Computed values

wurtzite GaN, vacancy-indium pair (VGa–InGa), charge 0, spin 3/2, about Cs symmetry, nucleus: N with 3 Ga at 1.92 to 1.93 Å, 3.61 Å from the atom with the most spin, mean of 2 alike by HSE06 => principal ¹⁴N hyperfine value (smallest in size) 0.42 MHz, principal ¹⁴N hyperfine value (middle in size) 0.43 MHz, principal ¹⁴N hyperfine value (largest in size) 36.9 MHz, core-polarization part of the isotropic ¹⁴N hyperfine coupling -12.5 MHz
Al(CH3)2ClF* → Al(CH3)2Cl* + F* on the Al-terminated D0₂₃ ZrAl3(110) surface by RPBE//rev-vdW-DF2 => activation barrier from the adsorbed reactant 1.12 eV
Si vacancy near the interface of HfO2/SiO2 on Si0.75Ge0.25(001) pseudomorphically strained to Si, 1.6 Å into the Si0.75Ge0.25 from interface 4, the lower (001) face of Si0.75Ge0.25 against SiO2, at a site bonded to 4 Si, Fermi level at the VBM of Si0.75Ge0.25, against Si by HISS (remark: one site in one model; the defect moves or rebonds away from this site; includes a wider rearrangement of the stack; not checked against measurements) => formation energy (charge +1) 2.94 eV
α-cristobalite SiO2(101) slab terminated by 4.9 single Si–OH groups per nm² of surface, etch step (*O)SiF3 + HCl(g) + H2O(g) → *OH + H2O(g) + SiClF3(g) (HCl breaking the last Si-O back bond, with H2O as the proton's relay; once the site has reacted with 2 HF), periodic slab with a lateral area of 1.63 nm² by r²SCAN+rVV10 (remark: the saddle covers only a later part of the step; the saddle may be that of another motion) => zero-point correction to the transition-state energy (relative to the separated reactants) 0.18 eV